Calculated properties

[EAM (force field)] Ta5Mo4 (space group I4/mmm), (110) surface, 13.6 Å film: γ_surf = 2.15 J/m²
[SevenNet-l3i5 (machine-learned potential)] Ni7Cu2 (space group P-31m), (11-20) surface, 8.5 Å film: γ_surf = 2.07 J/m²
[DFT-PBEsol] Ta₃Nb₃B₈ (space group P1̄): mean atomic volume = 10.2 A^3/atom
[r2SCAN+D4] CaMg₃ (space group P6₃/mmc): N(E) within ~0.2 eV of EF = 0.560 states/eV per atom
[DFT-PBEsol] Rb₂NaMnO₄ (space group P2₁/m), (0 1 0) surface, 11.9-Å-thick slab: E_vac − E_CBM = 2.40 eV
[BEEF-vdW] IrNiCu₄ (space group P4/mmm), (1 1 0) surface, 9.2-Å-thick slab: N(E) within ~0.2 eV of EF = 1.063 states/eV per atom
[DFT-r2SCAN] Nb3WSi2C6 (space group P3m1), neutral C vacancy (site 1 of 6), 36-atom cell: N(E) within ~0.4 eV of EF = 0.438 states/eV per atom
[DFT-HSE06] Ta₃Mo₈ (space group C2/m), (0 0 1) surface, 11.9-Å-thick slab: N(E) within ~0.2 eV of EF = 0.578 states/eV per atom
[SevenNet-l3i5 (machine-learned potential)] Hf₂TiSe₄Te₂ (space group C2/m), Sb substituting for Hf (Sb_Hf), substitution level 1/6 (remark: doubtful: it includes the strain energy of another functional's geometry): substitutional energy = 3.02 eV
[DFT-r2SCAN] Sc₂CuGa₂ (space group C2/m), (0 1 0) surface, 6.2-Å-thick slab: average nearest-neighbor distance ⟨dNN⟩ = 2.587 Å, separation of the film's two opposite outermost atomic planes = 4.563 Å, shortest nearest-neighbor distance = 2.353 Å
[DFT-PBEsol] Ta₄MnSi (space group P4/mcc), (1 0 1) surface, 3.9-Å-thick slab: workfunction = 4.35 eV
[PET-MAD-S 1.6 (machine-learned potential)] Pd₂AuZn (space group P4/mmm), neutral Au-on-Zn antisite defect (Au_Zn), relative to the pure elements, supercell of 32 atoms: E_f = 1.22 eV
[WC] MgTiTa₂O₈ (space group C2), neutral Ta vacancy defect (Vac_Ta) (8-fold site), 48 atoms per supercell: total magnetization of the cell = 1 μB, largest on-site spin moment = 0.664 μB
[PET-OMat-S (machine-learned potential)] Ru₃RhCo₃ (space group R3m), (112̄0) surface, 3.9-Å-thick slab: γ_surf = 2.54 J/m²
[SevenNet-l3i5 (machine-learned potential)] AlGaGe₂O₇ (space group Cc): shear sound speed (polycrystalline) = 3.507 km/s, Debye temperature from elastic wave velocities = 504.3 K
[r2SCAN+rVV10] W₂Mo₂STe₇ (space group P1), neutral Mo self-interstitial (Moᵢ), 24 atoms per supercell (remark: doubtful: the moment doesn't fit the electron count, so bands are partly filled on this k-mesh): total magnetization of the cell = 0.889 μB, largest on-site spin moment = 0.596 μB
[DFT-HSE06] K₄ZnSb₂ (space group R3̄m), (101̄0) surface, 5.1-Å-thick slab: calculated electronic band gap = 0.51 eV
[DFT-PBEsol] Mg₂ZnTe₃ (space group Cc): cell length a = 7.729 Å, lattice constant b = 13.43 Å, c-axis length = 7.703 Å, β angle of the conventional unit cell = 109.2 degrees
[v2-sregTM] ZrVN₂ (space group P4/mmm): R(589 nm) = 22.60 %, refractive index at 589 nm = 1.851, k at 589 nm = 1.199, refractive index at 193 nm = 2.531, k at 193 nm = 1.607
[DFT-PBEsol] TaMoSi₂C₄ (space group P3m1), Sc substituting for Mo (Sc_Mo), substitution level 1/4: substitutional energy = -1.01 eV
[DFT-r2SCAN] KRhSe2 (space group C2/m): bulk modulus B0 = 59 GPa
[DFT-HSE06] MgZn3SSe3 (space group Cm), Sb substituting for Mg, 1 in 4 (remark: doubtful: it includes the strain energy of another functional's geometry): substitutional energy = 4.57 eV
[r2SCAN-L] TaSnSSe3 (space group P3m1), Cl substituting for S, 1 in 4 (remark: doubtful: the average over energy may be far from the value at the Fermi level itself, and can even change the other way): N(E) within ~0.4 eV of EF = 0.293 states/eV per atom
[DFT-r2SCAN] TiIrO4 (space group I41md): E_f = -2.06 eV/atom
[HSE06+D3] ScSiTe₃ (space group P3̄1m), sheet, 1 ML: cleaving energy = 0.20 J/m²
[DFT-PBEsol] Ir₃RhIn₄ (space group I4/mmm), neutral Ir-on-In antisite defect (Ir_In), 32 atoms per supercell: N(E) within ~0.4 eV of EF = 0.589 states/eV per atom
[PBEsol+DMFT] SrTi₄O₈ (space group R3̄m), Y substituting for Sr (Y_Sr), substitution level 1/4: largest long-lived d-shell local moment in the paramagnetic state = 0.760 μB, highest instantaneous on-site magnetic moment of the d electrons = 1.410 μB
[MACE-MPA-0 (machine-learned potential)] CaLa2ZrO6 (space group P21/c): E_f = -3.52 eV/atom
[DFT-HSE06] Au₄In₃Sn₃ (space group P3m1), Ag substituting for Au (Ag_Au) (site 1 of 4), substitution level 1/12: substitutional energy = 0.61 eV
[DFT-HSE06] VO (space group P4/nmm): N(E) within ~0.2 eV of EF = 0.430 states/eV per atom, mean Fermi speed = 5.949 10⁵ m/s
[HSEsol] CoNi₂Cu₃Al₆ (space group Cmmm), Cd substituting for Al (Cd_Al) (8-fold site), with 8.33% cadmium: N(E) within ~0.4 eV of EF = 0.213 states/eV per atom, spin polarization near the Fermi level = -8.87 %, total magnetization of the cell = 2.417 μB, largest on-site spin moment = 1.325 μB
[MGGAC] NbIr₇ (space group Fm3̄m), neutral Nb vacancy defect (Vac_Nb), 32 atoms per supercell: N(E) within ~0.4 eV of EF = 0.739 states/eV per atom